Crystal	Symmetry	Case	Theory	Result
AsGeTe₂Zr₂	P4̄m2	-	rev-vdW-DF2	lowest zone-centre optic mode frequency (negative when imaginary) 95.96 cm-1; optical reflectivity at a wavelength of 589 nm 51.81 %; refractive index n (λ = 589 nm) 4.147; k (589 nm) 2.817; refractive index n (λ = 193 nm) 1.210; k (193 nm) 2.387
Ga₂Ti₃	P4/mbm	-	LDA	lowest zone-centre optic mode frequency (negative when imaginary) 118.3 cm-1
Al₄Mn	I4/m	-	PET-OMat-S (machine-learned potential)	lowest zone-centre optic mode frequency (negative when imaginary) 190.1 cm-1
NbTa₅	P3̄m1	-	MACE-MPA-0 (machine-learned potential)	lowest zone-centre optic mode frequency (negative when imaginary) 80.79 cm-1
O₄OsRb₃	I4/mmm	-	MACE-MPA-0 (machine-learned potential)	lowest zone-centre optic mode frequency (negative when imaginary) 11.35 cm-1
InN₅Sc₄	I4/m	-	PBEsol	lowest zone-centre optic mode frequency (negative when imaginary) 166.0 cm-1; direction-averaged optical dielectric constant 10.07; directionally averaged long-wavelength refractive index 3.174
MgMo₅S₈	F4̄3m	-	MACE-MPA-0 (machine-learned potential)	lowest zone-centre optic mode frequency (negative when imaginary) 64.82 cm-1
Cu₃Ta₁₃	Amm2	-	EAM (force field)	lowest zone-centre optic mode frequency (negative when imaginary) 60.42 cm-1
Bi₂O₇Zn₂	C2/m	-	PET-OMAD-S (machine-learned potential)	lowest zone-centre optic mode frequency (negative when imaginary) -120.0 cm-1
Al₆As₅Sb	R3	-	GFN1-xTB (tight binding)	lowest zone-centre optic mode frequency (negative when imaginary) 26.47 cm-1
AgAlCdTe₃	Cm	-	PET-MAD-S 1.6 (machine-learned potential)	lowest zone-centre optic mode frequency (negative when imaginary) 33.72 cm-1
Ce₂LiO₆Ru	C2/m	-	SevenNet-l3i5 (machine-learned potential)	lowest zone-centre optic mode frequency (negative when imaginary) 41.08 cm-1
BaPtSi₃	I4mm	-4.5% biaxial (001) strain at constant perpendicular cell length	PBEsol	lowest zone-centre optic mode frequency (negative when imaginary) 128.9 cm-1
Ti2SiGe	Pmmm	-	LDA	lowest zone-centre optic mode frequency (negative when imaginary) 81.34 cm-1
CaLaPTe	R3m	-	LDA	lowest zone-centre optic mode frequency (negative when imaginary) 98.83 cm-1
Hg₂STe₂Zn	I4̄m2	-	r2SCAN	lowest zone-centre optic mode frequency (negative when imaginary) 23.03 cm-1
SiSn	P6₃mc	+3% biaxial (0001) strain at constant perpendicular cell length	PBEsol	lowest zone-centre optic mode frequency (negative when imaginary) 49.28 cm-1
AlCu₂InSSe₃	P1	-	PET-OMAD-S (machine-learned potential)	lowest zone-centre optic mode frequency (negative when imaginary) 56.01 cm-1
Cu₂NiSn	P4/mmm	uniaxial [110] strain of -1.5%	CHGNet 0.3.0 (machine-learned potential)	lowest zone-centre optic mode frequency (negative when imaginary) 67.82 cm-1
Ag₃Ba₂MgSn₄	P4̄m2	-	PET-OMat-S (machine-learned potential)	lowest zone-centre optic mode frequency (negative when imaginary) 36.76 cm-1
Fe₈Mn₂Ni₃Rh₃	Amm2	-	MACE-MPA-0 (machine-learned potential)	lowest zone-centre optic mode frequency (negative when imaginary) 73.48 cm-1
AgAlSiS4	I-4	-	PET-OMAD-S (machine-learned potential)	lowest zone-centre optic mode frequency (negative when imaginary) 63.90 cm-1
MnC18N5H16O4	P-1	+4.5% uniaxial strain along [001], other dimensions held	r2SCAN+rVV10	lowest zone-centre optic mode frequency (negative when imaginary) 39.04 cm-1
AlFeRuTa	F4̄3m	-	HSE06	lowest zone-centre optic mode frequency (negative when imaginary) 203.6 cm-1